MnCl<sub>4</sub> [#13]
functional: PBEsol+DMFT
largest lasting magnetic moment of any d shell in the paramagnetic regime: 3.144 μB
largest instantaneous d-electron local moment: 3.361 μB

Ga<sub>7</sub>Fe<sub>5</sub>Sc [#8]
functional: PBEsol+DMFT
largest lasting magnetic moment of any d shell in the paramagnetic regime: 1.746 μB
largest instantaneous d-electron local moment: 2.296 μB